First-principles data

crystal & space group & theory & result \\
\hline
C$_{16}$H$_{24}$MgN$_2$O$_8$ & P$\bar{1}$ & r²SCAN+rVV10 & electrons per atom (filled shells, O 2p) 4.8; band centre from the valence band top (filled shells, O 2p) -2.90 eV \\
Rh$_3$V & Pmmn & r2SCAN & electrons per atom (filled shells, V 3d) 3.8; band centre from the Fermi level (filled shells, V 3d) -2.14 eV; electrons per atom (filled shells, Rh 4d) 8.2; band centre from the Fermi level (filled shells, Rh 4d) -3.21 eV \\
Tl4USe4 & C2/m & r²SCAN+rVV10 & electrons per atom (filled shells, Se 4p) 4.4; band centre from the valence band top (filled shells, Se 4p) -2.52 eV \\
TaNbMo & I4mm & r2SCAN & electrons per atom (filled shells, Ta 5d) 3.9; band centre from the Fermi level (filled shells, Ta 5d) -1.90 eV; electrons per atom (filled shells, Nb 4d) 4.2; band centre from the Fermi level (filled shells, Nb 4d) -1.88 eV; electrons per atom (filled shells, Mo 4d) 5.3; band centre from the Fermi level (filled shells, Mo 4d) -1.93 eV \\
C$_{20}$H$_{12}$Cl$_2$HgN$_2$ & P2/c & r²SCAN+rVV10 & electrons per atom (filled shells, N 2p) 3.6; band centre from the valence band top (filled shells, N 2p) -4.51 eV; electrons per atom (filled shells, H 1s) 0.7; band centre from the valence band top (filled shells, H 1s) -6.17 eV; electrons per atom (filled shells, Hg 5d) 9.9; band centre from the valence band top (filled shells, Hg 5d) -5.75 eV \\
Ga$_4$Ru$_2$NiLa & R$\bar{3}$m & r2SCAN & electrons per atom (filled shells, La 5d) 2.1; band centre from the Fermi level (filled shells, La 5d) -1.86 eV; electrons per atom (filled shells, La 4f) 0.1; band centre from the Fermi level (filled shells, La 4f) -1.39 eV; electrons per atom (filled shells, Ni 3d) 8.9; band centre from the Fermi level (filled shells, Ni 3d) -1.97 eV \\
Al$_6$MgSc$_5$ & Immm & r2SCAN & electrons per atom (filled shells, Sc 3d) 2.0; band centre from the Fermi level (filled shells, Sc 3d) -1.89 eV; electrons per atom (filled shells, Al 3p) 2.4; band centre from the Fermi level (filled shells, Al 3p) -2.81 eV \\
SnGa$_3$Pt$_4$Ba$_2$ & P$\bar{4}$m2 & r2SCAN & electrons per atom (filled shells, Ba 5p) 5.9; band centre from the Fermi level (filled shells, Ba 5p) -13.25 eV; electrons per atom (filled shells, Pt 5d) 9.1; band centre from the Fermi level (filled shells, Pt 5d) -3.24 eV; electrons per atom (filled shells, Ga 4s) 1.4; band centre from the Fermi level (filled shells, Ga 4s) -6.40 eV \\
orthorhombic gadolinium chromite & - & r²SCAN+U & electrons per atom (filled shells, Gd 5d) 1.2; band centre from the valence band top (filled shells, Gd 5d) -3.73 eV; electrons per atom (filled shells, Gd 4f) 7.1; band centre from the valence band top (filled shells, Gd 4f) -3.25 eV; electrons per atom (filled shells, Cr 3d) 4.1; band centre from the valence band top (filled shells, Cr 3d) -2.30 eV \\
In$_3$Nb$_4$Ta$_2$C$_3$ & C2/c & r2SCAN & electrons per atom (filled shells, In 5p) 2.2; band centre from the Fermi level (filled shells, In 5p) -3.48 eV; electrons per atom (filled shells, C 2p) 3.2; band centre from the Fermi level (filled shells, C 2p) -4.96 eV \\
Rh2AuIn2 & P4/mbm & r2SCAN & electrons per atom (filled shells, Rh 4d) 8.5; band centre from the Fermi level (filled shells, Rh 4d) -2.20 eV; electrons per atom (filled shells, Au 5d) 9.7; band centre from the Fermi level (filled shells, Au 5d) -4.07 eV; electrons per atom (filled shells, In 5s) 1.1; band centre from the Fermi level (filled shells, In 5s) -6.25 eV \\
Y6C2NSe3 & C2/m & r2SCAN & electrons per atom (filled shells, Y 4d) 1.7; band centre from the Fermi level (filled shells, Y 4d) -3.19 eV; electrons per atom (filled shells, C 2p) 3.4; band centre from the Fermi level (filled shells, C 2p) -2.07 eV; electrons per atom (filled shells, N 2p) 4.2; band centre from the Fermi level (filled shells, N 2p) -3.40 eV \\